First-principles data

Within r2SCAN meta-GGA, Ca8NiAu2 (C2/m) is found to have a zz component of the Ni electric-field-gradient tensor in its principal axis system of -1.87 ×10²¹ V/m², an EFG asymmetry parameter η at the Ni site of 0.59, a size of the Ni NMR quadrupolar coupling CQ of 7.34 MHz and a highest nuclear quadrupole resonance frequency of nickel of 3.87 MHz.
WMnMg2O6 (P21/c, no. 14) was studied in r2SCAN+U, where its unsigned on-site spin magnetic moment (Mn, w/ SOC) equals 4.06 Bohr magnetons.
AlInZnTe4 (I-4, no. 82) was studied in r2SCAN shifted to the HSE06 gap+SOC, where its calculated absorption edge offset above Eg equals 0.21 eV, its E_onset (direct absorption, α = 10/μm) equals 2.54 eV, its α_direct at λ = 589 nm equals 2.1 per μm and its maximum theoretical PV efficiency for a 0.5-micrometer-thick absorber (direct absorption only) equals 23.3 %.
Within HSE06 hybrid DFT, Ga3Au4Sb3 (P3m1, no. 156) is found to have a calculated energy gap of 0.00 eV.